Simulation summary

monoclinic KSb<sub>5</sub>S<sub>8</sub> (space group #7) by r2SCAN+rVV10 => average volume per atom 25.8 Å³/atom
trigonal LiSrCu<sub>2</sub>P<sub>2</sub> (space group #164) by DFT (r2SCAN) => average volume per atom 16.5 Å³/atom
orthorhombic NbBr<sub>2</sub>F<sub>2</sub> (space group #71) by r2SCAN+D4 => average volume per atom 22.0 Å³/atom
tetragonal YNi<sub>2</sub>Be<sub>2</sub> (space group #139) by r2SCAN+rVV10 => average volume per atom 13.1 Å³/atom